DFT results

Calculations on AlB5N6 [P3m1] (+2% uniaxial strain along [1-100]) with GGA-PBE yield a mean transverse strain ε_trans of -0.239 %.
Calculations on TaNbP2 [Imm2] (Imm2 order with 17% unlike pairs) with GGA-PBEsol yield an energy measured from that of the Imm2 ordering with an unlike-pair fraction of 33% of 0.484 meV per atom.